Relaxed structures from a DFT study of Y at the coincidence interface of Cu(111) with β-Si3N4(0001)

They can include metastable forms and reference structures, such as a clean host or a free molecule. Learned potentials proposed many of the starting structures, and made any amorphous part.

A periodic cell (Cu59N32Si24Y), relaxed in r2SCAN with the first 23 atoms held:
116
Lattice="7.5849 0 0 -3.7924 6.5687 0 0 0 25.8632" pbc="T T T"
N 2.398 0.211 22.353
N 6.218 1.977 22.353
Si 0.215 2.674 22.405
N 0.006 4.386 22.438
N 2.779 4.402 22.353
Si -1.581 5.061 22.405
Si 1.384 5.423 22.405
Si 2.376 1.151 23.797
Si 5.415 1.488 23.797
N 1.024 2.183 23.835
N 3.799 2.197 23.798
Si 3.604 3.951 23.797
N -2.411 4.607 23.835
N 1.406 6.37 23.835
Cu 0.073 2.855 25.473
Cu -1.353 5.094 25.473
Cu 1.299 5.21 25.473
Cu 3.699 0.677 25.832
Cu 5.165 2.87 25.832
Cu 2.532 3.043 25.832
Cu 1.276 0.68 25.851
Cu 6.373 0.77 25.851
Cu 3.747 5.14 25.851
Cu 0.001 4.338 1.651
Cu -1.217 2.168 1.935
Cu 1.267 2.163 1.919
Cu 5.065 4.334 1.927
Cu 2.491 4.365 1.939
Cu -1.272 6.471 1.93
Cu 1.257 6.511 1.905
Cu 3.793 2.147 1.955
Cu 3.796 6.53 1.979
Cu 5.061 1.372 3.946
Cu -1.253 3.576 3.917
Cu 1.243 3.569 3.924
Cu -0.002 5.731 3.908
Cu 0.002 1.381 3.962
Cu 2.517 1.368 3.968
Cu 3.776 3.571 3.969
Cu -2.537 5.749 3.981
Cu 2.514 5.746 3.954
Cu 1.24 0.61 6.019
Cu 3.788 0.602 5.975
Cu 6.319 0.574 5.956
Cu -0.002 2.78 5.967
Cu 2.504 2.799 6.025
Cu 5.054 2.8 5.965
Cu -1.267 4.985 5.962
Cu 1.253 4.974 5.971
Cu 3.763 4.987 6.015
Cu 6.318 1.935 7.935
Cu 0 4.166 7.948
Cu 3.8 2.045 8.019
Cu 5.039 4.251 7.969
Cu -1.282 6.426 8.001
Cu 1.267 6.393 7.99
Cu 1.251 2.022 8.107
Cu 2.471 4.234 8.108
Cu 3.776 6.383 8.104
Cu -1.309 3.295 9.803
Cu 0.014 5.524 9.875
Cu 3.798 3.544 10.024
Cu 5.026 1.229 10.065
Cu 2.604 1.283 10.107
Cu -2.465 5.69 10.126
Cu -0.009 1.239 10.156
Cu 1.244 3.388 10.294
Cu 2.488 5.649 10.26
Cu -1.137 4.389 11.735
Cu 0.09 6.559 11.966
Cu 6.252 0.645 12.214
Cu 1.278 1.117 12.185
Cu 4.062 5.297 12.218
Y 3.95 2.585 12.638
N 0.011 4.416 13.542
Si 0.185 2.623 13.595
Si 1.473 5.478 13.623
N 2.514 0.335 13.669
N 6.12 2.083 13.673
N 2.841 4.424 13.677
Si -1.616 5.212 13.733
N 3.81 2.286 15.036
Si 2.405 1.234 15.132
Si 5.415 1.539 15.134
N 0.988 2.216 15.13
N 1.432 6.392 15.141
Si 3.597 4.038 15.17
N -2.409 4.722 15.189
N 2.426 0.29 16.587
N 6.203 2.012 16.594
Si 0.198 2.715 16.581
N 0.007 4.431 16.556
N 2.784 4.447 16.615
Si -1.557 5.14 16.62
Si 1.386 5.461 16.592
Si 2.417 1.217 18.043
Si 5.382 1.548 18.041
N 1.011 2.22 18.03
N 3.804 2.243 18.013
Si 3.607 3.953 18.05
N -2.404 4.666 18.043
N 1.406 6.399 18.042
N 2.397 0.251 19.474
N 6.214 1.991 19.482
Si 0.207 2.699 19.491
N 0.007 4.412 19.482
N 2.79 4.431 19.483
Si -1.573 5.1 19.498
Si 1.388 5.442 19.491
Si 2.412 1.184 20.93
Si 5.38 1.52 20.925
N 1.016 2.199 20.928
N 3.8 2.211 20.932
Si 3.605 3.925 20.925
N -2.403 4.628 20.928
N 1.405 6.373 20.936

A periodic cell (Cu59N32Si24Y), relaxed in r2SCAN with the first 23 atoms held:
116
Lattice="7.5849 0 0 -3.7924 6.5687 0 0 0 25.8632" pbc="T T T"
N 2.398 0.211 22.353
N 6.218 1.977 22.353
Si 0.215 2.674 22.405
N 0.006 4.386 22.438
N 2.779 4.402 22.353
Si -1.581 5.061 22.405
Si 1.384 5.423 22.405
Si 2.376 1.151 23.797
Si 5.415 1.488 23.797
N 1.024 2.183 23.835
N 3.799 2.197 23.798
Si 3.604 3.951 23.797
N -2.411 4.607 23.835
N 1.406 6.37 23.835
Cu 0.073 2.855 25.473
Cu -1.353 5.094 25.473
Cu 1.299 5.21 25.473
Cu 3.699 0.677 25.832
Cu 5.165 2.87 25.832
Cu 2.532 3.043 25.832
Cu 1.276 0.68 25.851
Cu 6.373 0.77 25.851
Cu 3.747 5.14 25.851
Cu -0.01 4.417 1.66
Cu 5.035 0.029 1.94
Cu 1.248 2.241 1.933
Cu -2.521 4.41 1.937
Cu 2.475 4.446 1.95
Cu -0.01 0.034 1.994
Cu -1.229 2.246 1.956
Cu 3.781 2.229 1.968
Cu -1.278 6.561 1.963
Cu -0.024 1.536 3.999
Cu 2.495 1.526 3.993
Cu 5.035 1.531 3.987
Cu -1.272 3.728 3.962
Cu 1.214 3.725 3.959
Cu 3.756 3.723 3.991
Cu -2.555 5.899 4.004
Cu -0.024 5.885 3.966
Cu 2.487 5.909 3.999
Cu 1.21 0.841 6.033
Cu 3.752 0.82 6.025
Cu 6.279 0.828 6.029
Cu 5.015 3.018 6.029
Cu -1.305 5.201 6.03
Cu 1.219 5.195 6.048
Cu 3.733 5.207 6.034
Cu -0.038 3.016 6.059
Cu 2.471 3.018 6.058
Cu 2.428 0.149 8.038
Cu 4.964 4.519 8.043
Cu -0.051 0.128 8.072
Cu 5.027 0.128 8.058
Cu 3.734 2.307 8.093
Cu 6.26 2.289 8.09
Cu -0.049 4.493 8.092
Cu 1.202 2.332 8.187
Cu 2.458 4.486 8.169
Cu -0.107 6.06 9.949
Cu -1.415 3.804 9.995
Cu 2.518 5.998 10.125
Cu -0.107 1.585 10.195
Cu 2.504 1.622 10.194
Cu 4.981 1.578 10.209
Cu 3.747 3.748 10.184
Cu -2.568 6 10.18
Y 1.012 3.943 11.187
Cu 3.815 0.459 12.18
Cu 6.248 0.579 12.231
Cu 1.258 0.994 12.216
Cu 5.416 3.052 12.158
Cu 4.012 5.134 12.207
Cu 3.009 2.758 12.514
N 0.087 4.323 13.456
Si -1.599 4.958 13.607
N 2.454 0.101 13.655
N 6.26 1.984 13.675
Si 0.305 2.55 13.676
N 2.781 4.431 13.671
Si 1.421 5.504 13.679
N 3.795 2.181 14.956
Si 2.441 1.09 15.08
Si 5.4 1.523 15.089
Si 3.613 3.911 15.092
N -2.365 4.548 15.133
N 1.057 2.125 15.169
N 1.405 6.373 15.165
N 0.037 4.356 16.525
N 2.429 0.191 16.567
N 6.211 1.961 16.565
Si 0.218 2.64 16.582
N 2.821 4.389 16.561
Si -1.549 5.04 16.571
Si 1.413 5.395 16.585
Si 2.425 1.146 18.012
Si 5.392 1.496 18.015
N 1.02 2.155 18.031
N 3.807 2.181 17.985
Si 3.619 3.898 18.015
N -2.385 4.599 18.023
N 1.427 6.344 18.029
N 2.404 0.211 19.467
N 6.216 1.956 19.465
Si 0.213 2.659 19.481
N 0.018 4.373 19.474
N 2.805 4.391 19.462
Si -1.566 5.058 19.481
Si 1.401 5.404 19.483
Si 2.414 1.164 20.914
Si 5.386 1.502 20.915
N 1.015 2.179 20.93
N 3.802 2.191 20.929
Si 3.609 3.907 20.917
N -2.397 4.61 20.927
N 1.415 6.352 20.926

A periodic cell (Cu59N32Si24Y), relaxed in r2SCAN with the first 23 atoms held:
116
Lattice="7.5849 0 0 -3.7924 6.5687 0 0 0 25.8632" pbc="T T T"
N 2.398 0.211 22.353
N 6.218 1.977 22.353
Si 0.215 2.674 22.405
N 0.006 4.386 22.438
N 2.779 4.402 22.353
Si -1.581 5.061 22.405
Si 1.384 5.423 22.405
Si 2.376 1.151 23.797
Si 5.415 1.488 23.797
N 1.024 2.183 23.835
N 3.799 2.197 23.798
Si 3.604 3.951 23.797
N -2.411 4.607 23.835
N 1.406 6.37 23.835
Cu 0.073 2.855 25.473
Cu -1.353 5.094 25.473
Cu 1.299 5.21 25.473
Cu 3.699 0.677 25.832
Cu 5.165 2.87 25.832
Cu 2.532 3.043 25.832
Cu 1.276 0.68 25.851
Cu 6.373 0.77 25.851
Cu 3.747 5.14 25.851
Cu 0.065 4.324 1.651
Cu 1.329 2.147 1.936
Cu 3.855 2.131 1.949
Cu -1.149 2.163 1.926
Cu -2.456 4.325 1.919
Cu -1.215 6.45 1.919
Cu 1.314 6.493 1.905
Cu 2.557 4.349 1.963
Cu -3.739 6.522 1.984
Cu 2.632 1.329 3.943
Cu 5.18 1.351 3.933
Cu -1.138 3.552 3.923
Cu 0.108 5.693 3.903
Cu 0.108 1.362 3.986
Cu 1.352 3.543 3.954
Cu 3.897 3.545 3.957
Cu -2.424 5.721 3.972
Cu 2.62 5.731 3.985
Cu 3.961 0.554 5.933
Cu 1.413 0.568 5.992
Cu 6.461 0.572 6.003
Cu 2.674 2.744 5.968
Cu 0.148 2.759 6.029
Cu 5.218 2.765 5.968
Cu -1.105 4.933 5.984
Cu 1.404 4.934 6.016
Cu 3.936 4.942 6.002
Cu 1.472 1.967 8.042
Cu 4.004 1.958 7.973
Cu 2.711 4.125 8.03
Cu -2.341 4.173 8.021
Cu 1.458 6.338 8.041
Cu -3.632 6.375 7.997
Cu -1.017 6.377 7.955
Cu -1.096 1.977 8.059
Cu 0.188 4.146 8.092
Cu -2.252 5.777 9.884
Cu 4.036 3.3 10.027
Cu 5.312 1.086 10.134
Cu 0.216 1.242 10.07
Cu 2.833 1.213 10.066
Cu -1.071 3.372 10.113
Cu 0.249 5.528 10.11
Cu 2.807 5.497 10.056
Cu 1.47 3.338 10.152
Cu -2.494 4.555 11.731
Cu 2.849 3.78 12.084
Cu 3.839 0.285 12.165
Cu 1.725 1.69 12.158
Cu 5.14 2.302 12.186
Y 7.193 0.079 12.632
N 2.254 0.293 13.647
N 6.294 1.913 13.731
Si 0.234 2.743 13.689
N -0.129 4.416 13.706
Si -1.703 5.124 13.694
N 2.646 4.723 13.765
Si 1.127 5.553 13.784
N 3.746 2.32 14.973
Si 2.38 1.247 15.098
Si 5.329 1.614 15.128
Si 3.491 4.036 15.105
N 1.013 2.293 15.184
N -2.5 4.695 15.17
N 1.222 6.487 15.244
N 2.348 0.298 16.564
N 6.164 2.034 16.591
Si 0.16 2.743 16.608
N -0.059 4.452 16.599
N 2.724 4.48 16.599
Si -1.637 5.147 16.593
Si 1.316 5.487 16.639
Si 2.376 1.22 18.021
Si 5.345 1.569 18.041
N 0.976 2.231 18.045
N 3.76 2.253 18
Si 3.555 3.968 18.024
N -2.454 4.677 18.04
N 1.369 6.42 18.082
N 2.371 0.256 19.463
N 6.185 2.009 19.485
Si 0.182 2.708 19.5
N -0.02 4.42 19.5
N 2.762 4.433 19.486
Si -1.603 5.104 19.485
Si 1.363 5.449 19.508
Si 2.399 1.184 20.919
Si 5.367 1.525 20.925
N 1.002 2.198 20.932
N 3.785 2.212 20.937
Si 3.594 3.928 20.913
N -2.416 4.634 20.932
N 1.395 6.379 20.952

A periodic cell (Cu59N32Si24Y), relaxed in r2SCAN with the first 23 atoms held:
116
Lattice="7.5849 0 0 -3.7924 6.5687 0 0 0 25.8632" pbc="T T T"
N 2.398 0.211 22.353
N 6.218 1.977 22.353
Si 0.215 2.674 22.405
N 0.006 4.386 22.438
N 2.779 4.402 22.353
Si -1.581 5.061 22.405
Si 1.384 5.423 22.405
Si 2.376 1.151 23.797
Si 5.415 1.488 23.797
N 1.024 2.183 23.835
N 3.799 2.197 23.798
Si 3.604 3.951 23.797
N -2.411 4.607 23.835
N 1.406 6.37 23.835
Cu 0.073 2.855 25.473
Cu -1.353 5.094 25.473
Cu 1.299 5.21 25.473
Cu 3.699 0.677 25.832
Cu 5.165 2.87 25.832
Cu 2.532 3.043 25.832
Cu 1.276 0.68 25.851
Cu 6.373 0.77 25.851
Cu 3.747 5.14 25.851
Cu 0.002 4.376 1.653
Cu -1.219 2.2 1.942
Cu 1.259 2.202 1.928
Cu -2.523 4.376 1.923
Cu -1.27 6.513 1.944
Cu 1.255 6.554 1.933
Cu 3.792 2.185 1.963
Cu 2.487 4.408 1.955
Cu 3.792 6.566 1.995
Cu -1.255 3.655 3.901
Cu 1.235 3.654 3.948
Cu -0.001 5.804 3.945
Cu 2.513 1.44 3.973
Cu 5.06 1.448 3.98
Cu -0.01 1.456 3.996
Cu 3.777 3.652 3.979
Cu -2.54 5.82 3.993
Cu 2.508 5.833 4.017
Cu 1.231 0.708 6.013
Cu 3.785 0.692 5.995
Cu -0.048 2.926 5.981
Cu 2.497 2.917 5.997
Cu 5.064 2.922 5.976
Cu -1.281 5.062 5.979
Cu 6.304 0.711 6.074
Cu 1.247 5.092 6.069
Cu 3.77 5.101 6.067
Cu 1.161 2.201 7.961
Cu 3.819 2.194 7.951
Cu -1.309 6.466 7.969
Cu 6.283 2.163 8.113
Cu 2.514 4.348 8.15
Cu -0.042 4.355 8.086
Cu 5.019 4.352 8.088
Cu 1.229 6.557 8.14
Cu 3.772 6.554 8.171
Y 2.481 1.447 10.138
Cu -1.296 3.64 10.143
Cu 1.165 3.695 10.149
Cu 5.081 1.429 10.222
Cu 3.817 3.675 10.227
Cu -2.575 5.732 10.24
Cu 0.009 5.744 10.18
Cu -0.131 1.46 10.256
Cu 2.483 5.787 10.276
Cu 6.234 0.602 12.284
Cu 5.113 2.951 12.255
Cu 2.342 3.092 12.296
Cu 3.945 5.112 12.294
Cu 3.836 0.643 12.381
Cu 1.117 0.852 12.366
N 0.009 4.42 13.54
Si -1.637 5.011 13.639
N 2.421 0.164 13.69
N 6.26 2.058 13.674
Si 0.286 2.704 13.659
N 2.722 4.44 13.723
Si 1.377 5.512 13.673
N 3.805 2.212 15.008
Si 2.426 1.165 15.105
Si 5.409 1.555 15.102
Si 3.586 3.93 15.115
N 1.042 2.201 15.152
N -2.409 4.604 15.153
N 1.405 6.41 15.165
N 0.016 4.403 16.548
N 2.402 0.237 16.573
N 6.215 1.992 16.577
Si 0.213 2.689 16.586
N 2.795 4.41 16.583
Si -1.57 5.084 16.58
Si 1.4 5.433 16.587
Si 2.418 1.178 18.022
Si 5.389 1.524 18.021
N 1.017 2.192 18.034
N 3.804 2.208 18.004
Si 3.606 3.922 18.024
N -2.399 4.628 18.031
N 1.42 6.373 18.038
N 2.397 0.229 19.47
N 6.215 1.975 19.473
Si 0.21 2.681 19.486
N 0.011 4.394 19.484
N 2.796 4.409 19.473
Si -1.573 5.077 19.483
Si 1.394 5.424 19.485
Si 2.412 1.174 20.917
Si 5.383 1.511 20.916
N 1.015 2.188 20.932
N 3.8 2.2 20.936
Si 3.607 3.916 20.916
N -2.401 4.618 20.93
N 1.41 6.362 20.934

A slab (Cu60N32Si24Y), relaxed in r2SCAN with the first 23 atoms held:
117
Lattice="7.5849 0 0 -3.7924 6.5687 0 0 0 37.65" pbc="T T F"
N 2.398 0.211 15.464
N 6.218 1.977 15.464
Si 0.215 2.674 15.516
N 0.006 4.386 15.549
N 2.779 4.402 15.464
Si -1.581 5.061 15.516
Si 1.384 5.423 15.516
Si 2.376 1.151 16.909
Si 5.415 1.488 16.909
N 1.024 2.183 16.947
N 3.798 2.197 16.91
Si 3.604 3.951 16.909
N -2.411 4.607 16.947
N 1.406 6.37 16.947
Cu 0.073 2.856 18.585
Cu -1.353 5.094 18.585
Cu 1.298 5.21 18.585
Cu 3.698 0.677 18.944
Cu 5.165 2.87 18.944
Cu 2.532 3.043 18.944
Cu 1.276 0.68 18.962
Cu 6.373 0.77 18.962
Cu 3.747 5.14 18.962
Y 3.701 6.494 5.753
N -0.026 4.444 6.57
Si -1.676 5.118 6.682
Si 1.345 5.524 6.717
N 1.967 0.258 6.764
N 6.459 1.765 6.789
N 2.863 4.72 6.792
Si 0.022 2.883 7.151
N 3.8 2.218 8.001
Si 2.393 1.193 8.128
Si 5.381 1.503 8.14
Si 3.606 3.95 8.123
N -2.324 4.495 8.211
N 1.123 2.388 8.312
N 1.23 6.393 8.251
N 2.339 0.257 9.625
N 6.23 1.935 9.644
N 2.826 4.45 9.632
N -0.001 4.4 9.676
Si -1.585 5.093 9.652
Si 1.393 5.429 9.664
Si 0.204 2.696 9.759
Si 2.418 1.17 11.098
Si 5.383 1.511 11.101
N 3.8 2.208 11.068
Si 3.604 3.931 11.088
N -2.398 4.628 11.117
N 1.404 6.361 11.13
N 1.021 2.191 11.169
N 2.4 0.228 12.56
N 6.207 1.967 12.566
Si 0.201 2.676 12.61
N 0.007 4.388 12.596
N 2.798 4.406 12.558
Si -1.577 5.074 12.577
Si 1.393 5.418 12.582
Si 2.413 1.168 14.016
Si 5.381 1.507 14.018
N 1.012 2.181 14.047
N 3.798 2.199 14.036
Si 3.604 3.918 14.013
N -2.402 4.622 14.033
N 1.412 6.357 14.037
Cu 0.005 4.387 20.654
Cu -1.215 2.215 20.94
Cu 1.266 2.21 20.926
Cu -2.512 4.383 20.927
Cu 2.494 4.416 20.939
Cu -1.267 6.528 20.939
Cu 1.258 6.567 20.927
Cu 0.004 0.008 20.982
Cu 3.797 2.197 20.958
Cu 0.002 1.477 23.006
Cu 2.522 1.46 22.987
Cu 5.067 1.471 22.989
Cu -1.251 3.669 22.96
Cu 1.245 3.669 22.956
Cu 3.783 3.669 22.988
Cu -2.527 5.843 23.007
Cu -0.002 5.831 22.959
Cu 2.52 5.85 23.005
Cu 3.791 0.737 25.037
Cu -0.003 2.936 25.049
Cu 2.516 2.93 25.035
Cu 5.053 2.938 25.036
Cu 1.253 5.12 25.049
Cu 1.254 0.742 25.061
Cu 6.319 0.737 25.062
Cu -1.266 5.116 25.051
Cu 3.79 5.125 25.061
Cu 2.519 0.011 27.103
Cu 5.047 0.011 27.11
Cu 7.574 0.013 27.141
Cu -1.272 2.205 27.1
Cu 1.253 2.206 27.111
Cu 3.782 2.202 27.096
Cu -2.535 4.394 27.112
Cu -0.01 4.392 27.124
Cu 2.517 4.394 27.1
Cu 2.497 1.464 29.137
Cu 5.06 1.466 29.137
Cu 3.777 3.684 29.137
Cu -0.016 1.512 29.185
Cu -1.263 3.674 29.186
Cu 1.234 3.675 29.188
Cu -2.512 5.839 29.184
Cu -0.015 5.836 29.186
Cu 2.483 5.834 29.186
Cu 1.247 0.745 31.133
Cu 6.308 0.742 31.135
Cu 3.779 0.786 31.123
Cu 2.553 2.912 31.123
Cu 5.005 2.912 31.122
Cu 3.781 5.126 31.135

A slab (Cu60N32Si24Y), relaxed in r2SCAN with the first 23 atoms held:
117
Lattice="7.5849 0 0 -3.7924 6.5687 0 0 0 37.65" pbc="T T F"
N 2.398 0.211 15.464
N 6.218 1.977 15.464
Si 0.215 2.674 15.516
N 0.006 4.386 15.549
N 2.779 4.402 15.464
Si -1.581 5.061 15.516
Si 1.384 5.423 15.516
Si 2.376 1.151 16.909
Si 5.415 1.488 16.909
N 1.024 2.183 16.947
N 3.798 2.197 16.91
Si 3.604 3.951 16.909
N -2.411 4.607 16.947
N 1.406 6.37 16.947
Cu 0.073 2.856 18.585
Cu -1.353 5.094 18.585
Cu 1.298 5.21 18.585
Cu 3.698 0.677 18.944
Cu 5.165 2.87 18.944
Cu 2.532 3.043 18.944
Cu 1.276 0.68 18.962
Cu 6.373 0.77 18.962
Cu 3.747 5.14 18.962
Y 3.94 2.427 5.859
Si -1.745 5.277 6.425
N -0.028 4.449 6.508
N 2.534 0.421 6.604
N 2.719 4.19 6.746
Si 1.459 5.347 6.718
N 6.071 2.043 6.759
Si -0.101 2.863 7.021
Si 2.36 1.171 8.116
N 3.809 2.238 8.128
N -2.441 4.777 8.133
Si 5.403 1.452 8.235
N 0.933 2.195 8.209
Si 3.604 4.026 8.214
N 1.455 6.315 8.208
N 2.397 0.281 9.621
N -0.029 4.387 9.603
Si -1.606 5.13 9.599
N 6.193 1.947 9.688
Si 0.176 2.676 9.713
N 2.778 4.395 9.685
Si 1.375 5.399 9.673
Si 2.415 1.183 11.103
Si 5.366 1.502 11.141
N 1.007 2.19 11.13
N 3.799 2.211 11.101
Si 3.61 3.927 11.125
N -2.406 4.652 11.084
N 1.386 6.352 11.122
N 2.392 0.233 12.552
N 6.209 1.958 12.575
Si 0.2 2.672 12.596
N 0 4.384 12.567
N 2.796 4.41 12.571
Si -1.582 5.08 12.562
Si 1.384 5.413 12.588
Si 2.41 1.168 14.021
Si 5.379 1.506 14.032
N 1.011 2.185 14.033
N 3.797 2.199 14.033
Si 3.606 3.918 14.026
N -2.4 4.623 14.02
N 1.403 6.356 14.032
Cu 0.005 4.387 20.652
Cu -1.215 2.215 20.941
Cu 1.266 2.209 20.925
Cu -2.512 4.383 20.926
Cu 2.494 4.415 20.941
Cu -1.266 6.528 20.941
Cu 1.258 6.567 20.927
Cu 0.004 0.008 20.981
Cu 3.797 2.197 20.958
Cu 0.002 1.477 23.006
Cu 2.522 1.46 22.987
Cu 5.067 1.471 22.989
Cu -1.251 3.67 22.96
Cu 1.244 3.669 22.956
Cu 3.783 3.669 22.988
Cu -2.527 5.843 23.007
Cu -0.002 5.831 22.959
Cu 2.52 5.85 23.005
Cu 3.792 0.736 25.037
Cu -0.003 2.936 25.05
Cu 2.516 2.93 25.035
Cu 5.053 2.937 25.036
Cu 1.253 5.12 25.049
Cu 1.254 0.741 25.061
Cu 6.319 0.737 25.062
Cu -1.266 5.116 25.051
Cu 3.79 5.125 25.061
Cu 2.519 0.011 27.103
Cu 5.047 0.011 27.11
Cu 7.575 0.013 27.141
Cu -1.272 2.205 27.1
Cu 1.253 2.206 27.111
Cu 3.782 2.202 27.096
Cu -2.535 4.394 27.112
Cu -0.01 4.392 27.124
Cu 2.517 4.394 27.1
Cu 2.497 1.464 29.137
Cu 5.06 1.466 29.137
Cu 3.777 3.684 29.136
Cu -0.016 1.512 29.184
Cu -1.263 3.673 29.186
Cu 1.235 3.675 29.188
Cu -2.511 5.838 29.184
Cu -0.015 5.835 29.186
Cu 2.483 5.834 29.186
Cu 1.248 0.744 31.133
Cu 6.308 0.742 31.135
Cu 3.779 0.786 31.122
Cu 2.554 2.912 31.123
Cu 5.005 2.911 31.122
Cu 3.782 5.126 31.134

A slab (Cu60N32Si24Y), relaxed in r2SCAN with the first 23 atoms held:
117
Lattice="7.5849 0 0 -3.7924 6.5687 0 0 0 37.65" pbc="T T F"
N 2.398 0.211 15.464
N 6.218 1.977 15.464
Si 0.215 2.674 15.516
N 0.006 4.386 15.549
N 2.779 4.402 15.464
Si -1.581 5.061 15.516
Si 1.384 5.423 15.516
Si 2.376 1.151 16.909
Si 5.415 1.488 16.909
N 1.024 2.183 16.947
N 3.798 2.197 16.91
Si 3.604 3.951 16.909
N -2.411 4.607 16.947
N 1.406 6.37 16.947
Cu 0.073 2.856 18.585
Cu -1.353 5.094 18.585
Cu 1.298 5.21 18.585
Cu 3.698 0.677 18.944
Cu 5.165 2.87 18.944
Cu 2.532 3.043 18.944
Cu 1.276 0.68 18.962
Cu 6.373 0.77 18.962
Cu 3.747 5.14 18.962
Y 4.142 2.75 5.808
N -0.011 4.431 6.505
Si -1.742 5.208 6.482
N 2.441 0.319 6.618
Si 1.447 5.366 6.731
N 6.114 2.038 6.758
N 2.738 4.25 6.758
Si -0.051 2.844 7.018
Si 2.369 1.14 8.076
N 3.804 2.228 8.068
Si 5.395 1.459 8.216
N 0.967 2.202 8.216
Si 3.579 4.004 8.244
N -2.442 4.707 8.162
N 1.437 6.323 8.213
N 2.396 0.27 9.61
N -0.028 4.38 9.606
Si -1.605 5.117 9.609
N 6.194 1.943 9.676
Si 0.181 2.668 9.709
N 2.766 4.394 9.701
Si 1.365 5.403 9.679
Si 2.414 1.174 11.091
Si 5.368 1.503 11.133
N 1.006 2.183 11.129
N 3.797 2.208 11.088
Si 3.607 3.923 11.134
N -2.408 4.647 11.093
N 1.384 6.353 11.125
N 2.394 0.231 12.55
N 6.207 1.958 12.571
Si 0.201 2.669 12.593
N 0 4.382 12.567
N 2.793 4.408 12.576
Si -1.582 5.079 12.565
Si 1.383 5.412 12.59
Si 2.41 1.166 14.019
Si 5.379 1.506 14.03
N 1.01 2.183 14.032
N 3.797 2.198 14.031
Si 3.606 3.917 14.029
N -2.4 4.622 14.022
N 1.403 6.356 14.033
Cu 0.005 4.387 20.652
Cu -1.215 2.215 20.941
Cu 1.266 2.21 20.925
Cu -2.512 4.383 20.926
Cu 2.494 4.415 20.941
Cu -1.266 6.528 20.941
Cu 1.258 6.567 20.927
Cu 0.004 0.008 20.981
Cu 3.797 2.197 20.958
Cu 0.002 1.477 23.006
Cu 2.522 1.46 22.987
Cu 5.067 1.471 22.989
Cu -1.251 3.67 22.96
Cu 1.244 3.669 22.956
Cu 3.783 3.669 22.988
Cu -2.527 5.843 23.007
Cu -0.002 5.831 22.959
Cu 2.52 5.85 23.005
Cu 3.792 0.736 25.037
Cu -0.003 2.936 25.05
Cu 2.516 2.93 25.035
Cu 5.054 2.937 25.037
Cu 1.253 5.12 25.049
Cu 1.254 0.741 25.062
Cu 6.319 0.737 25.062
Cu -1.266 5.116 25.051
Cu 3.79 5.125 25.061
Cu 2.519 0.011 27.103
Cu 5.047 0.01 27.11
Cu 7.575 0.013 27.141
Cu -1.272 2.205 27.1
Cu 1.253 2.206 27.111
Cu 3.782 2.202 27.096
Cu -2.535 4.394 27.112
Cu -0.01 4.391 27.124
Cu 2.517 4.394 27.1
Cu 2.498 1.464 29.137
Cu 5.06 1.466 29.137
Cu 3.777 3.684 29.137
Cu -0.015 1.512 29.185
Cu -1.263 3.673 29.186
Cu 1.235 3.675 29.188
Cu -2.511 5.838 29.184
Cu -0.015 5.835 29.186
Cu 2.483 5.834 29.187
Cu 1.248 0.744 31.134
Cu 6.308 0.742 31.136
Cu 3.779 0.786 31.123
Cu 2.553 2.911 31.124
Cu 5.005 2.911 31.123
Cu 3.781 5.126 31.135
